Calculations on palmierite-type Ba₃Nb₂O₈ (R3̄m) with r2SCAN yield a magnetic moment of 0.00 Bohr magnetons per atom.

With HSE06, we obtain for Sc2Si2O7 (P21/c) a calculated minimum direct energy gap of 6.69 eV.

Calculations on TlRhTe₂ (P3̄m1) with r²SCAN, intrinsic part, bands filled at 300 K yield a SHC for spin along the spin-current direction (r2SCAN) of 49 ħ/e S/cm and a r2SCAN SHC of 11 ħ/e S/cm.

Measurements on UO2F2 (R-3m) find a density of 6.37 g/cm³. Calculations on UO₂F₂ (R3̄m) with HSE06+D3 yield a calculated minimum direct energy gap of 5.11 eV, a calculated Eg (with SOC) of 4.64 eV, a density of 6.63 g/cm³ and a decomposition energy (negative if stable) of -152 meV per atom.

With r2SCAN, we obtain for the (100) surface of Ni3Sn2 (Pnma) (no spin) an E_vac − EF of 4.59 eV.

Calculations on CaMg4Ag2 (P42/mnm) with r2SCAN yield a λep⟨(ħω)²⟩ in r²SCAN, including any correction for spin–orbit coupling of 85 meV² and a logarithmic average phonon frequency ω_log in r2SCAN, including any spin-orbit correction of 12.1 meV.

Calculations on Zn₂OTe (I4̄2d) with HSE06 yield a calculated minimum direct energy gap of 1.42 eV.

With the Boltzmann equation for a metal (r²SCAN, scaled by Ziman's formula, with PBEsol's spin-orbit correction), we obtain for SrTa₇O₉ (P4/mmm) an electrical resistivity due to phonon scattering at 77 K in the Ziman approximation, using r2SCAN with any correction for spin-orbit interaction of 5.81 μΩ-cm.